First-principles data

## YCsSeS in P6_3mc
r2SCAN+rVV10 results
E_f: -2.11 eV atom⁻¹

## SnAu2Pd3 in Cmmm
r2SCAN meta-GGA results
E_f: -0.30 eV atom⁻¹

## Ga2Pt2NiMnTi2 in P-4m2
r2SCAN meta-GGA results
E_f: -0.67 eV atom⁻¹

## Ba3Cu2Sb4 in C2/m
r2SCAN+rVV10 results
E_f: -0.83 eV atom⁻¹

## Al4Ag4Ba in P4_2/nmc
r2SCAN meta-GGA results
E_f: -0.17 eV atom⁻¹

## FeTlCl5 in P-1
r2SCAN+U+rVV10 results
E_f: -0.96 eV atom⁻¹

## GaAg2Y3 in P4/mmm
r2SCAN meta-GGA results
E_f: -0.44 eV atom⁻¹

## KAgAl2Br8 in P-3
r2SCAN+rVV10 results
E_f: -1.27 eV atom⁻¹

## TiZrBr6 in P-1
r2SCAN+U+rVV10 results
E_f: -1.54 eV atom⁻¹

## TiTaRhAu in P4mm
r2SCAN meta-GGA results
E_f: -0.48 eV atom⁻¹

## AlPt9Ti2 in P4/mmm
r2SCAN meta-GGA results
E_f: -0.88 eV atom⁻¹

## AuRhNiTi in Pmmm
r2SCAN meta-GGA results
E_f: -0.51 eV atom⁻¹

## Mg3NbPt12 in P4/mmm
r2SCAN meta-GGA results
E_f: -0.68 eV atom⁻¹

## SrAg2GaGe in Imm2
r2SCAN meta-GGA results
E_f: -0.34 eV atom⁻¹

## Ga16Pt3La4 in P4/mmm
r2SCAN meta-GGA results
E_f: -0.69 eV atom⁻¹

## Sn in I4_1/amd
r2SCAN meta-GGA results
E_f: 0.23 eV atom⁻¹
experiment: Sn (grey, Fd-3m): formation enthalpy -2 kJ/mol (298 K)

## Pd5Ag4 in I4/mmm
r2SCAN meta-GGA results
E_f: -0.06 eV atom⁻¹

## Ag7Zn2In2 in Imm2
r2SCAN meta-GGA results
E_f: -0.01 eV atom⁻¹

## Au2Sr6NS in P2_1/c
r2SCAN+rVV10 results
E_f: -0.95 eV atom⁻¹

## ZnAu2Ti in P4/mmm
r2SCAN meta-GGA results
E_f: -0.38 eV atom⁻¹

## UBa3Li2O6 in C2/m
r2SCAN+U results
E_f: -2.84 eV atom⁻¹

## Be3Cd4Si3O12S in P-43n
r2SCAN meta-GGA results
E_f: -2.42 eV atom⁻¹

## Sc2Co3Pt in R-3m
r2SCAN meta-GGA results
E_f: -0.57 eV atom⁻¹

## SnGa2Mn2 in C2/m
r2SCAN meta-GGA results
E_f: -0.02 eV atom⁻¹